Calculated properties

| compound | space group | case | method | remark | result |
|---|---|---|---|---|---|
| prereaction complex for gas-phase formation of MoO(CH₃O)Cl₂ and HCl from MoOCl₃ and CH₃OH by protonolysis | - | doublet | ωB97X-D3(BJ) | - | Mo–Cl distance (bond broken in the reaction) 2.31 Å; Mayer bond index of the Mo-Cl bond that the reaction cleaves 0.92; H–O distance (bond broken in the reaction) 0.97 Å; Mayer bond index of the H-O bond that the reaction cleaves 0.93; separation of the molybdenum and oxygen atoms between which the reaction forms a bond 2.18 Å; Mo-O Mayer bond order (bond formed by the reaction) 0.34 |
| Al | Fm-3m | Ti-H pair (Ti on Al's site and interstitial H), 108-site supercell, 1.79 Å apart, sharing 4 host neighbours, H beside 5 Al | RPBE on rescaled r2SCAN geometries | not checked against measurements; takes r2SCAN's k-mesh correction, which is too large for this functional | pair binding energy (positive when binding is favorable) 0.245 eV |
| substitutional carbon defect (C_Si) near the SiO₂-on-SiC interface (4H polytype, (11̄00) plane) | - | 2.8 Å into the 4H-SiC from interface 1, at a site bonded to 4 C | hybrid DFT (HSE06) | one site in one model | net spin magnetic moment in charge state -2 0.00 μ_B; d(C–C), shortest bond of the C atom, q = -2 1.588 Å; intrinsic atomic orbital charge, C atom, q = -2 -0.26 e |
| SiBr₃N(CH₃)₂(ads) → N(CH₃)₂(ads) + SiBr₃(ads) on hexagonal MoSi₂(101̄1) (Si termination) | - | - | RPBE//rev-vdW-DF2 | a lower path, on which other bonds change too, may exist | ETS − E(gas-phase reactant) 2.02 eV |
| Si₀.₅Ge₀.₅(100)-(2×1) surface, each dimer atom capped by one F | - | etch step (*Si)SiF3 → *SiF + SiF2(g) (SiF2 leaving; once the site has reacted with 2 F2), at a site where one Si atom starts bonded to F at 1.56, F at 1.59, F at 1.60, Si at 2.34 Å, 1.22 nm² cell | r2SCAN+rVV10 | this method missed its lab check on desorption; one random arrangement of the alloy | ΔE_rxn (to separated products) 2.66 eV |
| wurtzite Al₀.₇₅Sc₀.₂₅N(0001) capacitor with Ti-terminated TiB₂(0001) electrodes under short-circuit boundary conditions | - | 8 cation planes thick, ordered alloy with zigzag chains of the rarer cation, AlB2-type TiB2 strained to fit the film, abrupt single-domain model | RPBE on r2SCAN+rVV10 geometries | not checked against measurements; the electrode is strained by up to 6.8% | out-of-plane electric field Ez inside the film (negative if antiparallel to P) 2.3 MV/cm |
| α-cristobalite SiO₂(101) surface with a single-silanol density of 4.9 nm⁻² | - | reaction O-HfCl3* + Me2NNH2 → O-HfCl2(NHNMe2)* + HCl (co-reactant's ligand exchange; following O-H* + HfCl4 → O-HfCl3* + HCl; the grafted Hf is bonded to one O and one OH of the surface), 1.63 nm² cell | rev-vdW-DF2//r2SCAN+rVV10 | not checked against measurements | binding energy before reaction (negative if bound) -1.06 eV; reaction energy from separated reactants to separated products 0.22 eV; E_rxn with the gaseous product still adsorbed, relative to the separated reactants -0.16 eV; desorption energy of the gas-phase product 0.38 eV |
| HfZrO4 | Pc | interstitial N, polar orthorhombic phase, Hf and Zr in alternate (001) planes, charge -2, spin 1/2, about C1 symmetry, nucleus: O with 1 Zr at 2.05 Å and 2 Hf at 2.06 to 2.19 Å, 2.44 Å from the atom with the most spin | r2SCAN on HSE06 geometries | this charge is never the stable one | e²qQ/h for ¹⁷O 1.10 MHz; Voronoi atomic spin population ρ 0.045 electrons |
| amorphous hydrogenated silicon carbonitride (a-SiCN:H) containing 21 at.% hydrogen (Si₄₆N₃₂C₂₆H₂₈ model) | - | reaction Si-C + H2O → Si-OH + H-C of one molecule with one Si-C bond, at one 1.9 Å bond picked as typical, with the attacked Si bonded to 2 N and 2 C, and the leaving C to 2 H and 2 Si at angles of 107°, 110° and 112° to the bond | transition-state theory on r2SCAN+rVV10 | not checked against measurements; the glass is a bond-switching model; other bonds change too; includes the molecule's move from another atom, where it may react more easily; no tunnelling or back reaction | log10 of the pre-exponential factor in s⁻¹ at 25 °C, including the zero-point contribution 14.7; log10 of the pre-exponential factor in s⁻¹ at 400 °C, including the zero-point contribution 13.9; log10 of the pre-exponential factor in s⁻¹ at 900 °C, including the zero-point contribution 13.7 |
| CO adsorption complex on clean Ru(0001) | - | coverage 0.99 per nm², intact | r2SCAN+rVV10 | - | length of the shortest adsorbate-to-surface C-Ru bond 1.88 Å; largest change in d(C–O) from the free to the adsorbed molecule 0.025 Å |
| GeSi₃ | P4̄m2, no. 115 | Zn dopant on a Ge site, an ordered alloy | DD-RSH-CAM | a further charge may be stable; this method missed its lab check | upper limit of the stable charge-state range 0.00 e |
| a (001) superlattice of rutile TiO2 and GeO2 | - | 7 and 1 cation planes in turn, stress-free, space group C2/m, the ideal rutile cell's axes a ≤ b, single domain at 0 K and fixed strain | r2SCAN+rVV10 with PBEsol's Born charges and ε∞ | this method missed its lab check; undoped rutile TiO2 comes out much too soft | orientationally averaged static dielectric constant 165; ε⊥(ω = 0) normal to the layers 165; static k-value in the a direction 165; εb(0) 165; static relative permittivity along the c axis 165 |
| low-density amorphous InGaZnO₄ (5.24 g/cm³) | - | O atom (neighbours Ga at 1.84 Å (which has 4 O), Ga at 1.88 Å (4 O), In at 2.24 Å (6 O); 3.07 Å from the defect) at an O vacancy holding one H (charge -1; as H on metal; the missing O was bonded to 1 In and 2 Zn; nearest metals Zn at 1.9 Å, In at 2.4 Å, Zn at 2.8 Å, Ga at 3.2 Å and Ga at 3.4 Å) | DFT (r2SCAN) | such values missed their lab check; a learned potential made the glass; metals trap two of the electrons, and in HSE06 such forms are almost never as stable as charge +1 | ¹⁷O quadrupole coupling C_Q (eQV_zz/h) 4.39 MHz; EFG asymmetry parameter η 0.89 |
| reaction IrH(PF3)4(g) + 10 Al(CH3)2Cl(g) + 13 H2(g) → IrAl(s) + 5 Al(CH3)Cl2(g) + 4 AlF3(g) + 15 CH4(g) + 4 PH3(g) | - | - | r2SCAN+rVV10//rev-vdW-DF2 | this method missed its lab check, putting depositions too far uphill | E_elec(products) − E_elec(reactants) -18.55 eV; Gibbs free energy of reaction at 200 °C and 1 bar partial pressure of each gas -19.32 eV; Gibbs free energy of reaction at 300 °C and 1 bar partial pressure of each gas -19.72 eV; Gibbs free energy of reaction at 400 °C and 1 bar partial pressure of each gas -20.05 eV |
| amorphous SiOCN with 11 at.% H (Si₄₀O₄₀N₁₈C₁₀H₁₄ model) | - | reaction Si-N + HCl → Si-Cl + H-N of one molecule with one Si-N bond, at one 1.72 Å bond picked as typical, with the attacked Si bonded to 2 O and 2 N, and the leaving N to 3 Si at angles of 122° and 127° to the bond, in the product | r2SCAN+rVV10 | the glass is a bond-switching model; the attacked bond doesn't fully break | leaving-group distance d(Si–N_lg) at the attacked Si 1.88 Å; distance between the attacked Si and the Cl of the molecule 2.47 Å; Cl(molecule)–H(transferred) distance 2.18 Å; interatomic distance between the departing N and the migrating H 1.04 Å |
| reaction of adsorbed HI with adsorbed O to give adsorbed OH and adsorbed I on the Si-terminated (111) surface of NiSi₂ | - | - | rev-vdW-DF2 | this method missed its lab check; the path may rise further; only an estimate, as no saddle converged | Ea relative to separately adsorbed reactants 0.08 eV |